1. Hf4SnPbAs6 in I-42m, +0.8% biaxial strain in the (100) plane: SevenNet-l3i5 (machine-learned potential) energy difference ΔE with respect to the unstrained lattice 1.764 meV per atom, mean in-plane stress σ∥ (positive = tensile) 1.710 GPa